At the r2SCAN on r2SCAN+rVV10 geometries level, V-doped 2H-WSe2 (P63/mmc) with 4.17% of W sites substituted (6.7×10²⁰ cm⁻³) (neutral dopants periodically arranged in the layered bulk, cell fixed to the undoped r2SCAN+rVV10 one, spin-orbit interaction omitted) (remark: not checked against measurements) shows a mean energy of the V d level in the conduction band (above the valence band edge) of 1.76 eV, a bottom of the V d level in the conduction band (above the valence band edge) of 1.32 eV, a top of the V d level in the conduction band (above the valence band edge) of 2.22 eV, a filling of the V d level in the conduction band of 0.0 % and a share on V of the V d level in the conduction band of 32 %.